Computed values

crystal & space group & system & functional & result \\
\hline
Cd$_{5}$ZnTe$_{6}$ & No. 23 & Sb on the Te site (SbTe) (next to 3 Cd and 1 Zn), site fraction 1/12 & PBEsol & calculated electronic gap between occupied and empty levels 0.000 eV \\
SnGe$_{15}$ & No. 38 & neutral Ge vacancy (VGe) (site 7 of 11), calculated in a cell of 32 atoms & GFN1-xTB (tight binding) & calculated electronic gap between occupied and empty levels 0.000 eV \\
Ga5AlAs5Sb & Pm & - & vdW-DF2 & calculated electronic gap between occupied and empty levels 0.000 eV \\
In$_{4}$Al$_{3}$P$_{7}$ & No. 160 & neutral Al self-interstitial ($\mathrm{Al_{i}}$), calculated in a cell of 42 atoms & SOGGA & calculated electronic gap between occupied and empty levels 0.000 eV \\
In$_{5}$AlAs$_{6}$ & No. 5 & neutral antisite As on the In sublattice (AsIn) (site 4 of 5), calculated in a cell of 36 atoms & DD-r2SCANH & calculated electronic gap between occupied and empty levels 0.181 eV \\
CdIn$_{2}$O$_{4}$ (cadmium indium oxide) & No. 141 & Na on the In site (NaIn), site fraction 1/8 & r2SCAN0 & calculated electronic gap between occupied and empty levels 1.754 eV; net μ$_{spin}$ per cell 2 Bohr magnetons; maximum spin magnetic moment on a single atom 0.500 Bohr magnetons \\
CrPO$_{4}$F & No. 15 & N on the O site (NO) (site 1 of 2), site fraction 1/16 & CAM-B3LYP & calculated electronic gap between occupied and empty levels 4.838 eV; net μ$_{spin}$ per cell 7 Bohr magnetons; maximum spin magnetic moment on a single atom 1.810 Bohr magnetons \\
In$_{2}$Ga$_{3}$P$_{2}$Sb$_{3}$ & No. 8 & - & OFR2 & calculated electronic gap between occupied and empty levels 0.033 eV \\